crystal & symmetry & system & functional & remark & result & experiment \\
\hline
PbGeCl4 & Pmn21, #31 & - & RPBE & - & average volume per atom 36.5 Å³ per atom & - \\
Y4O4Br3Cl & I4mm, #107 & - & SevenNet-0 (machine-learned potential) & doubtful: the cell and its end members may not have kept one structure & mixing enthalpy with respect to P4/nmm YOCl and P4/nmm YOBr 2.799 meV/atom & - \\
AuAg & R-3m, #166 & substitutional Zn on the Au site, 25% Zn-doped & DFT (PBE) & - & density of electronic states g(E) within roughly 0.4 eV on either side of the Fermi level 0.295 states/eV per atom & - \\
Ba2TiNbS6 (10-10) & P-3m1, #164 & slab thickness = 11.5 Å & DFT (PBE) & - & density of electronic states g(E) within roughly 0.2 eV on either side of the Fermi level 0.106 states/eV per atom & - \\
MoN (molybdenum mononitride) & P63/mmc, #194 & (10-10)-oriented surface, slab thickness = 5.0 Å & DFT (PBE) & - & density of electronic states g(E) within roughly 0.2 eV on either side of the Fermi level 0.508 states/eV per atom & - \\
α-MoB2 & P6/mmm & (11-20) surface, 6.0 Å film & r2SCAN+SOC & - & work function Φ 5.33 eV & - \\
ordered Sn0.2Si0.1Ge0.7 & Cm, #8 & neutral vacant Sn site (next to 3 Ge and 1 Si), 30-atom supercell & DFT (PBEsol) & - & density of electronic states g(E) within roughly 0.4 eV on either side of the Fermi level 0.242 states/eV per atom & - \\
alpha-titanium (0001) & - & slab thickness = 9.2 Å & WC & - & computed bandgap energy 0.00 eV & bulk Ti (P63/mmc): band gap 0 eV (a metal, no gap) \\
Ni3In2Bi2 (110) & C2/m, #12 & slab thickness = 8.0 Å & DFT (PBE) & - & work function Φ 4.18 eV & - \\
Pt3Se4Te2 & C2/m & (100) surface, 10.1 Å film & DFT (PBEsol) & - & work function Φ 5.29 eV & - \\
Zn2PBr & P3m1, #156 & two-dimensional structure, layer count 1 & r2SCAN+D3(BJ) & doubtful & ionisation energy 4.34 eV & - \\
delta′-niobium nitride (10-10) & P63/mmc, #194 & slab thickness = 10.3 Å & DFT (PBEsol) & - & work function Φ 3.79 eV & NbN (phase not stated): work function 3.92 eV \\